When an O atom (bonded to 4 Zn; 2.86 Å from the defect) at an O vacancy holding one H (charge -1; as H on metal; the missing O was bonded to 1 In, 1 Ga and 1 Zn; nearest metals Ga at 1.4 Å, In at 1.7 Å, Zn at 2.2 Å, Zn at 3.3 Å and In at 3.5 Å) in InGaZnO4 with an amorphous structure is calculated with LAK on r2SCAN geometries (remark: such values missed their lab check; a learned potential made the glass; metals trap two of the electrons, and in HSE06 such forms are almost never as stable as charge +1), the electric quadrupole coupling constant C_Q of the O-17 nucleus is 2.34 MHz.